{"compound": "melt-quenched amorphous InGaZnO4 (quench rate 270 K/ps)", "system": "O atom (neighbours Zn at 1.93 Å (which has 4 O), Zn at 1.97 Å (3 O), In at 2.01 Å (4 O); 2.52 Å from the defect) at an O vacancy holding one H (charge -1; as H on metal; the missing O was bonded to 2 In, 1 Ga and 1 Zn; nearest metals Zn at 1.8 Å, In at 1.8 Å, Ga at 1.9 Å, In at 2.7 Å and Ga at 3.3 Å)", "method": "r²SCAN ΔSCF", "remark": "not checked against measurements; a learned potential made the glass; it may ionize in a larger cell; metals trap two of the electrons, and in HSE06 such forms are almost never as stable as charge +1; includes a lasting rearrangement of the glass; without the cell's charged background, about 0.2 eV higher per unit of positive charge", "core-electron binding energy shift ΔCEBE of O 1s from the O mean in the defect-free film [eV]": -0.46}